Calculated properties

Compound; Symmetry; System; Functional; Remark; Atomic p spin population ρ_p (PAW sphere) [electrons]
θ-aluminium oxide; -; (N_{O}–Si_{Al}) defect complex, charge +1, spin 1/2, on the Al site with 4 O at a mean 1.77 Å and the O site with 3 Al at a mean 1.79 Å, about C1 symmetry, nucleus: O with 3 Al at 1.77 to 1.88 Å, 2.58 Å from the atom with the most spin; HSE; -; 0.056
monoclinic zirconium oxide; -; (Ge_{Zr}–Nb_{Zr}) defect complex, charge 0, spin 1/2, about C1 symmetry, nucleus: O with 1 Nb at 2.07 Å and 2 Zr at 2.11 to 2.20 Å, 2.6 Å from the atom with the most spin; HSE; this charge is never the stable one; 0.033
monoclinic hafnium dioxide; No. 14; (Zr_{Hf}–N_{i}) defect complex, charge +2, spin 1/2, about C1 symmetry, nucleus: O with 3 Hf at 2.08 to 2.26 Å and 1 Zr at 2.20 Å, 2.42 Å from the atom with the most spin; HSE; -; 0.016